First-principles data

r2SCAN meta-GGA run on Ag1 Na3 S2 Se6 Y4 (space group P2/m) finished: mass density = 4.44 g/cm3, decomposition energy (negative if stable) = 12 meV/atom, E_coh per atom = 4.61 eV per atom
r2SCAN meta-GGA run on Be4 Ga2 Si5 Th5 (space group P3m1) finished: mass density = 7.69 g/cm3, E_coh per atom = 5.23 eV per atom, density of states at the Fermi level = 0.22 per eV per atom
r2SCAN meta-GGA run on KReN2 (space group P63/mmc) finished: mass density = 8.81 g/cm3, decomposition energy (negative if stable) = 73 meV/atom, E_coh per atom = 4.76 eV per atom
r2SCAN+D4 run on Hf2 Te11 (space group C2/m) finished: mass density = 6.52 g/cm3, decomposition energy (negative if stable) = 25 meV/atom, density of states at the Fermi level = 0.25 per eV per atom
r2SCAN meta-GGA run on Pd3 Th1 (space group R-3m) finished: mass density = 12.36 g/cm3, decomposition energy (negative if stable) = -99 meV/atom, E_coh per atom = 5.51 eV per atom, density of states at the Fermi level = 0.22 per eV per atom
r2SCAN meta-GGA run on Ca3 N2 (space group Pbcn) finished: mass density = 2.84 g/cm3, decomposition energy (negative if stable) = 32 meV/atom, E_coh per atom = 4.09 eV per atom [experiment: Ca3 N2 (hexagonal): density = 2.63 g/cm³ (290 K)]
r2SCAN meta-GGA run on B5 Hf3 Pb1 (space group P-6m2) finished: mass density = 11.64 g/cm3, decomposition energy (negative if stable) = 42 meV/atom, E_coh per atom = 6.77 eV per atom, density of states at the Fermi level = 0.21 per eV per atom
r2SCAN meta-GGA run on Hf15 O32 Os1 (space group P1) finished: mass density = 10.20 g/cm3, decomposition energy (negative if stable) = 37 meV/atom, E_coh per atom = 7.64 eV per atom
r2SCAN meta-GGA run on ordered PtSn0.25Si0.75 (space group P21) finished: mass density = 12.23 g/cm3, decomposition energy (negative if stable) = 53 meV/atom, E_coh per atom = 5.61 eV per atom, density of states at the Fermi level = 0.25 per eV per atom
r2SCAN+D4 run on GaGeH3CO3 (space group P-31c) finished: mass density = 3.21 g/cm3, decomposition energy (negative if stable) = 39 meV/atom
r2SCAN+D4 run on S2 Se1 Ta1 (space group P21/m) finished: mass density = 6.97 g/cm3, decomposition energy (negative if stable) = 108 meV/atom, density of states at the Fermi level = 0.19 per eV per atom
r2SCAN+U+rVV10 run on Tl2W2O7 (space group P21/c) finished: mass density = 8.96 g/cm3, decomposition energy (negative if stable) = -41 meV/atom
r2SCAN meta-GGA run on Cd2 O3 (space group R-3m) finished: mass density = 6.95 g/cm3, decomposition energy (negative if stable) = 152 meV/atom, E_coh per atom = 2.99 eV per atom
r2SCAN+rVV10 run on F8 Hf1 Pd1 (space group C2/c) finished: mass density = 5.80 g/cm3, decomposition energy (negative if stable) = 92 meV/atom, E_coh per atom = 4.48 eV per atom
r2SCAN meta-GGA run on Ba2ZrTaO6 (space group Fm-3m) finished: mass density = 7.48 g/cm3, decomposition energy (negative if stable) = 15 meV/atom, E_coh per atom = 6.85 eV per atom, density of states at the Fermi level = 0.20 per eV per atom
r2SCAN meta-GGA run on KSnIBr2 (space group Pnma) finished: mass density = 3.88 g/cm3, decomposition energy (negative if stable) = 15 meV/atom, E_coh per atom = 2.80 eV per atom
r2SCAN meta-GGA run on Li1 Pt1 Sb2 (space group P-3m1) finished: mass density = 8.59 g/cm3, decomposition energy (negative if stable) = 32 meV/atom, E_coh per atom = 3.67 eV per atom, density of states at the Fermi level = 0.28 per eV per atom
r2SCAN meta-GGA run on Al1 Lu2 Ni1 (space group Fm-3m) finished: mass density = 9.10 g/cm3, decomposition energy (negative if stable) = 138 meV/atom, E_coh per atom = 4.59 eV per atom, density of states at the Fermi level = 0.45 per eV per atom
r2SCAN+U+rVV10 run on Cd1 Cu5 H4 O24 Si8 (space group P-1) finished: mass density = 3.78 g/cm3, decomposition energy (negative if stable) = 25 meV/atom
r2SCAN meta-GGA run on Be2GeSiN4 (space group I-4) finished: mass density = 4.15 g/cm3, decomposition energy (negative if stable) = 7 meV/atom, E_coh per atom = 5.49 eV per atom
r2SCAN+rVV10 run on La1 Li1 O1 Te1 (space group P4/nmm) finished: mass density = 5.62 g/cm3, decomposition energy (negative if stable) = -2 meV/atom, E_coh per atom = 5.33 eV per atom
r2SCAN meta-GGA run on MnCo2Zn (space group Fm-3m) finished: mass density = 8.43 g/cm3, E_coh per atom = 3.53 eV per atom, density of states at the Fermi level = 0.49 per eV per atom
r2SCAN meta-GGA run on Ga7 Ge1 Ru8 Ta2 (space group Amm2) finished: mass density = 11.27 g/cm3, decomposition energy (negative if stable) = 36 meV/atom, density of states at the Fermi level = 0.19 per eV per atom
r2SCAN+rVV10 run on orthorhombic SnSe (space group Pnma) finished: mass density = 6.04 g/cm3, decomposition energy (negative if stable) = -91 meV/atom, E_coh per atom = 3.56 eV per atom [experiment: density = 6.18 g/cm³ (orthorhombic distorted rock salt, 300 K), cohesive energy = 619 kJ/mol, or 3.21 eV per atom (heats of formation)]
r2SCAN meta-GGA run on Cu3 Rh8 (space group R-3m) finished: mass density = 11.57 g/cm3, decomposition energy (negative if stable) = 28 meV/atom, E_coh per atom = 4.99 eV per atom, density of states at the Fermi level = 1.01 per eV per atom
r2SCAN meta-GGA run on LaThSc2Ge2 (space group P4/mmm) finished: mass density = 6.64 g/cm3, decomposition energy (negative if stable) = 32 meV/atom, E_coh per atom = 5.04 eV per atom, density of states at the Fermi level = 0.78 per eV per atom
r2SCAN meta-GGA run on Fe2 Mn6 V7 (space group P2/m) finished: mass density = 6.81 g/cm3, decomposition energy (negative if stable) = 234 meV/atom, E_coh per atom = 4.07 eV per atom, density of states at the Fermi level = 0.96 per eV per atom
r2SCAN+U run on tetragonal LiMnO2 (space group I41/amd) finished: mass density = 4.22 g/cm3, decomposition energy (negative if stable) = 17 meV/atom [experiment: LiMnO2 (orthorhombic, Pmmn): density = 4.2 g/cm³]
r2SCAN+rVV10 run on beta-CuGaO2 finished: mass density = 5.87 g/cm3, decomposition energy (negative if stable) = 185 meV/atom, E_coh per atom = 4.58 eV per atom [experiment: CuGaO2 (R-3m): density = 6.034 g/cm³ (X-ray)]
r2SCAN+U run on Fe1 O6 Ti2 V1 (space group P1) finished: mass density = 4.69 g/cm3, decomposition energy (negative if stable) = 23 meV/atom
r2SCAN meta-GGA run on Bi2 La2 Mg3 Ni1 O24 Sr4 Ta4 (space group P-1) finished: mass density = 7.46 g/cm3, E_coh per atom = 6.20 eV per atom
r2SCAN+U run on Ag2 Co1 Ge1 O4 (space group Pc) finished: mass density = 6.18 g/cm3, decomposition energy (negative if stable) = 78 meV/atom